{"compound": "CuSc5S4", "space_group": "C2/m", "method": "r²SCAN", "ratio of absorption cross-section to particle volume for a small sphere suspended in water at wavelengths of 400 to 700 nm [μm²/μm³]": 35, "ratio of absorption cross-section to particle volume for a small sphere suspended in water at wavelengths of 700 to 1350 nm [μm²/μm³]": 6.9}
{"compound": "Al8Ir2Ge", "space_group": "C2/m", "method": "r²SCAN", "ρλ along the worst axis [×10⁻¹⁶ Ω m²]": 23.0}
{"compound": "C3H4N4O2", "space_group": "P21/c", "method": "r2SCAN+rVV10", "formation energy per atom [eV per atom]": -0.29}
{"compound": "Co2CuLi2O6", "space_group": "C2/m", "method": "r2SCAN+U", "total magnetic moment per atom [μB/atom]": 0.00}
{"compound": "SnRu3Nb2", "space_group": "Cmmm", "method": "r²SCAN", "DOS at E_F with SOC [per eV per atom]": 0.88}
{"compound": "Y8C3NS4", "space_group": "R-3m", "method": "r²SCAN", "remark": "metallic, and in good metals electrons carry most of the heat", "electronic heat conductivity λ_e at room temperature by the Wiedemann–Franz–Lorenz law [W m⁻¹ K⁻¹]": 31, "bulk modulus divided by modulus of rigidity": 1.39, "longitudinal sound velocity [km s⁻¹]": 6.75, "transverse sound velocity [km s⁻¹]": 4.09, "mean sound velocity v_m [km s⁻¹]": 4.52, "Debye temperature [K]": 507, "minimum lattice thermal conductivity [W m⁻¹ K⁻¹]": 1.2}
{"compound": "RuCoScSi", "space_group": "F-43m", "method": "r²SCAN", "Si 3p PDOS per atom integrated over occupied states": 2.9, "band center ε_3p − E_F of occupied Si states [eV]": -4.51}
{"compound": "SnCaLi2S4", "space_group": "I-42m", "method": "r²SCAN", "electron density-of-states effective mass [m₀]": 0.97, "effective density of states in the conduction band at room temperature [cm⁻³]": 2.4e+19, "energy separation to the next conduction band [eV]": 1.36, "hole effective mass [m₀]": 1.2, "hole DOS mass m_dh [m₀]": 1.1, "hole effective density of states (Nv) at room temperature [cm⁻³]": 2.9e+19}